We ran r2SCAN on Ti4Fe3Rh [P4/mmm] and found that its E_f is -0.39 eV per atom.
When Ba2SeS [I41/amd] is calculated with r2SCAN+rVV10, the E_f is -2.41 eV per atom.
We ran r2SCAN on DyAl [Pbcm] and found that its E_f is -0.49 eV per atom.
We ran r2SCAN+rVV10 on PuCl2F2 [Cmmm] and found that its E_f is -2.88 eV per atom.
We ran r2SCAN on Na6CaCl8 [Fm-3m] and found that its E_f is -2.22 eV per atom.
We ran r2SCAN on Sc6GeSe3S2 [C2/m] and found that its E_f is -1.81 eV per atom.
We ran r2SCAN+rVV10 on C17H14BFN2O2 [P21] and found that its E_f is -0.25 eV per atom.
We ran r2SCAN+U on CoFe3(PO4)4 [Pm] and found that its E_f is -2.12 eV per atom.
When Pd6TeSe [Amm2] is calculated with r2SCAN, the E_f is -0.19 eV per atom.
We ran r2SCAN on Ca4ScGa5 [P4/mmm] and found that its E_f is -0.51 eV per atom.
We ran r2SCAN on Y6Co2Cu [Immm] and found that its E_f is -0.06 eV per atom.
We ran r2SCAN on Mg5Ga [P-6m2] and found that its E_f is -0.02 eV per atom.